{"compound": "Mg3Cd4S2Se5", "space_group": "R3m", "method": "PET-OMAD-S (machine-learned potential)", "remark": "without LO-TO splitting", "top zone-centre optical mode [1/cm]": 352}
{"compound": "V4C3Si", "space_group": "No. 194", "method": "GGA-PBEsol", "remark": "without LO-TO splitting", "top zone-centre optical mode [1/cm]": 725}